Simulation summary

* CdHgOSe (space group Pca21), (100) surface, 10.0 Å film: DFT-r2SCAN theoretical E_g^dir 0.775 eV
* UCu2As2 (space group P-3m1), Sn substituting for As, 1 in 18: rVV10 (remark: doubtful: it includes the strain energy of another functional's geometry) substitution energy E_sub 1.73 eV
* FrNa2Li2CuP2 (space group C2/m, monoclinic): BEEF-vdW (remark: doubtful: it includes the strain energy of another functional's geometry) ΔE_f -0.40 eV/atom
* NaPdTl2F6 (space group I4/mmm), neutral F interstitial, 30-atom cell, from the pure elements: DFT-PBEsol energy of formation -1.08 eV